Compound & Functional & Grain boundary segregation energy per defect [eV] & Grain boundary energy (GBE) [J m-2] & Excess volume per unit area [Å] \\
\hline
a Σ27(115) grain boundary in Rh with S in hole 1 and F in hole 2 and F for its roomy atom & PET-MAD (a learned potential) & -2.11 & -4.13 & 1.85 \\